gaseous WCl5(OiPr)⁻, doublet, anion of: pentachloro(isopropoxo)tungsten
functional: ωB97X-D3(BJ)
shortest center-to-ligand W-Cl distance: 2.328 Å
center-to-ligand d_max(W–Cl): 2.393 Å
distance between the tungsten and oxygen atoms: 1.817 Å
θ_min(Cl–W–Cl): 87 degrees
max. bond angle Cl-W-Cl: 179 degrees
smallest angle subtended at tungsten by its chlorine and oxygen neighbours: 86 degrees